First-principles data

ordered W0.5Mo0.5 [Cmmm, #65] / DFT (LDA) / cell volume per atom 15 Å³/atom